Calculations on Ni2In-type CaF₂ with r²SCAN+rVV10 yield a calculated band gap of 6.96 eV. As measured, CaF2 (Fm-3m) has a band gap of 12.2 eV.

Calculations on GaAl3N4 (Pm) with HSE06, with r²SCAN's spin-orbit correction yield a calculated band gap energy E_g of the photodiode material of 4.92 eV.

With Boltzmann transport at a constant relaxation time (r²SCAN's bands fitted to HSE06's, with spin-orbit coupling), we obtain for ordered Cd₀.₂Zn₀.₈S (R3m) an n-type PF_max (600 K, τ = 10 fs) of 4.9 μW/(cm K²), a (S²σ)_max for electron doping along the highest-PF axis (CRTA, τ = 10 fs, T = 600 K) of 5.0 μW/(cm K²), a peak thermoelectric power factor (PF) for holes at 600 K with a constant relaxation time of 10 fs of 13.3 μW/(cm K²), a peak thermoelectric power factor (PF) for holes along the most favourable axis at 600 K with a constant relaxation time of 10 fs of 19.4 μW/(cm K²), a conductivity effective mass m*_c at 600 K for a hole concentration of 10²¹ cm⁻³ of 1.55 m0 and a CRTA Seebeck coefficient α at a p-type doping level of 10²¹ cm⁻³ and 600 K of 66.5 μV/K.

With DFT (r2SCAN), we obtain for the lithium niobium oxide LiNbO₂ (P6₃/mmc) an optical dielectric constant calculated with r2SCAN of 8.26.

With r²SCAN0, we obtain for B1 H4 Tl1 (F4̄3m) an optical dielectric constant of 3.29, a lowest Γ-point optical vibrational wavenumber of 115 cm-1 and a maximum zone-center phonon frequency with LO-TO splitting of 2384 cm-1.

With r²SCAN with the gap of HSE06, with independent particles, we obtain for the zinc molybdenum nitride Zn₃MoN₄ (Pmn2₁) an Im(ñ) of the film at 193 nm of 1.76 and a film refractive index at 193 nm of 2.66.

Calculations on Cu2 Mg1 O5 Si1 (C2/m) (temperature: 300) with Boltzmann equation in r²SCAN+U (remark: without scattering by spins) yield a mean phonon thermal conductivity κ_ph at room temperature calculated using r2SCAN with a Hubbard U correction of 6.52 W/mK, a κ_lat along the lowest-conductivity axis (T = 300 K, BTE, r²SCAN+U) of 4.02 W/mK and a ratio of κ_ph along the most conductive direction to that along the least conductive (300 K, Boltzmann equation, r²SCAN+U) of 2.56.

With DFT (r2SCAN), we obtain for B1 Li1 Si1 (F4̄3m) a bulk modulus B of 121 GPa.